Simulation summary

SrPbZn2O2S2 (P3m1) (+2.4% uniaxial strain along [11-20], other dimensions held) was studied in r²SCAN+rVV10, where its onset of strong absorption (10 per μm) equals 3.359 eV, its reflectance at 589 nm equals 19.41 %, its refractive index at 589 nm equals 2.575, its extinction coefficient at 589 nm equals 0.000, its refractive index at 193 nm equals 2.268 and its extinction coefficient at 193 nm equals 1.353.